Q: What does PBEsol+DMFT give for CoZn$_{3}$N (space group P4/mmm) (-1% uniaxial strain along [001])?
A: The largest persistent d-electron local moment in the paramagnet is 0.373 μB, the largest instantaneous d-shell magnetic moment is 1.450 μB and the quasiparticle mass enhancement 1/Z is 1.539.

Q: What does PBEsol+DMFT give for B19 AuTi martensite?
A: The largest persistent d-electron local moment in the paramagnet is 0.585 μB, the largest instantaneous d-shell magnetic moment is 1.744 μB and the quasiparticle mass enhancement 1/Z is 1.623.

Q: What does PBEsol+DMFT give for LaIrCo2 (space group C2/m)?
A: The largest persistent d-electron local moment in the paramagnet is 0.762 μB, the largest instantaneous d-shell magnetic moment is 1.592 μB and the quasiparticle mass enhancement 1/Z is 2.097.

Q: What does PBEsol+DMFT give for CdPd$_{2}$Zr (space group Fm$\bar{3}$m) (on the lattice of ZrPd2In)?
A: The largest persistent d-electron local moment in the paramagnet is 0.000 μB, the largest instantaneous d-shell magnetic moment is 0.715 μB and the quasiparticle mass enhancement 1/Z is 1.008.

Task: estimate the PBEsol+DMFT result for TiSe (space group P63/mmc).
Answer: largest persistent d-electron local moment in the paramagnet 0.187 μB, largest instantaneous d-shell magnetic moment 1.651 μB and quasiparticle mass enhancement 1/Z 1.290

Task: estimate the PBEsol+DMFT result for Mo6As5P (space group P-62m).
Answer: largest persistent d-electron local moment in the paramagnet 0.076 μB, largest instantaneous d-shell magnetic moment 1.744 μB and quasiparticle mass enhancement 1/Z 1.107

Task: estimate the PBEsol+DMFT result for Cr$_{4}$MnCaSe$_{8}$ (space group F$\bar{4}$3m).
Answer: largest persistent d-electron local moment in the paramagnet 4.796 μB and largest instantaneous d-shell magnetic moment 4.818 μB

Q: What does PBEsol+DMFT give for ZnVSe$_{2}$ (space group P$\bar{4}$m2) (on the lattice of VMnSe2)?
A: The largest persistent d-electron local moment in the paramagnet is 2.385 μB and the largest instantaneous d-shell magnetic moment is 2.811 μB.

Task: estimate the PBEsol+DMFT result for YNiSi (space group P63/mmc).
Answer: largest persistent d-electron local moment in the paramagnet 0.074 μB, largest instantaneous d-shell magnetic moment 0.999 μB and quasiparticle mass enhancement 1/Z 1.153

Task: estimate the PBEsol+DMFT result for BiTiS$_{2}$ (space group P$\bar{6}$m2).
Answer: largest persistent d-electron local moment in the paramagnet 0.398 μB, largest instantaneous d-shell magnetic moment 1.554 μB and quasiparticle mass enhancement 1/Z 1.374

Task: estimate the PBEsol+DMFT result for Zr2TiNi (space group P4/mmm).
Answer: largest persistent d-electron local moment in the paramagnet 0.141 μB, largest instantaneous d-shell magnetic moment 1.651 μB and quasiparticle mass enhancement 1/Z 1.128

Q: What does PBEsol+DMFT give for MnTiF6 (space group P-1)?
A: The largest persistent d-electron local moment in the paramagnet is 4.893 μB and the largest instantaneous d-shell magnetic moment is 4.904 μB.